First-principles data

Cs4F2ICl (P4/mbm)
functional: r2SCAN
calculated band gap: 4.56 eV

scandium tantalate (ScTaO4) (P2/c), cell parameters taken from YTaO4
functional: LDA
calculated band gap: 3.42 eV

tantalum dioxyfluoride (TaO2F) (P4/mmm), -1.5% [110] uniaxial strain
functional: HSE06@PBE
calculated band gap: 3.41 eV
measured: unstrained TaO2F (Pm-3m): optical gap = 4.1 eV (powder, diffuse reflectance)

zirconium diselenide (ZrSe2), sheet
functional: r2SCAN
calculated band gap: 0.90 eV

Sn2SiGeO8 (Pmmm), +0.5% biaxial strain in the (001) plane
functional: HSE06@PBE
calculated band gap: 2.81 eV

TaNbO5 (Pm), -1.5% [001] uniaxial strain
functional: PBE
calculated band gap: 1.90 eV

Ti2SiGeO8 (Imm2)
functional: GW (G0W0 from PBE)
calculated band gap: 3.14 eV

HZO (HfZrO4) (Pc), P = 1.5 GPa
functional: HSEsol
calculated band gap: 5.30 eV